DFT results

- Ga2CS in P3m1: PBE formation energy per atom -0.03 eV/atom
- Ag3Mo in Fm-3m, #225: PBEsol (remark: not the ground state) formation energy per atom 0.65 eV/atom
- MnFeNi4Pd2 in P-4m2, #115: PET-OMat-S (machine-learned potential) formation energy per atom -0.10 eV/atom
- cubic HfO2: MS2 (remark: doubtful: it includes the strain energy of another functional's geometry) formation energy per atom -3.46 eV/atom; vs experimental value: HfO2 (phase not stated): formation enthalpy = -266 kcal/mol, or -3.84 eV/atom (298 K)
- Ir2Ni2SiGe3 in Pm, #6: PBE formation energy per atom -0.35 eV/atom
- Cs2LiLuCl6 in R-3m: r2SCAN+rVV10 (remark: doubtful: it includes the strain energy of another functional's geometry) formation energy per atom -2.50 eV/atom
- Re3B in Cmcm, #63: r2SCAN (remark: doubtful: it includes the strain energy of another functional's geometry) formation energy per atom -0.21 eV/atom
- ordered SnSe1.25S0.75 in Cm, #8: LDA (remark: doubtful: it includes the strain energy of another functional's geometry) formation energy per atom -0.38 eV/atom
- InSbSe3 in R3m: revPBE+D3(BJ) (remark: doubtful: it includes the strain energy of another functional's geometry) formation energy per atom -0.39 eV/atom
- Ta3Hf4TiSi8 in Pmm2, #25: PET-OMat-S (machine-learned potential) formation energy per atom -0.37 eV/atom
- Zn2Al3InSe8 in C2, #5: PBEsol formation energy per atom -0.73 eV/atom
- CoPt2Si6 in I4/mmm: PW91 (remark: doubtful: it includes the strain energy of another functional's geometry) formation energy per atom -0.39 eV/atom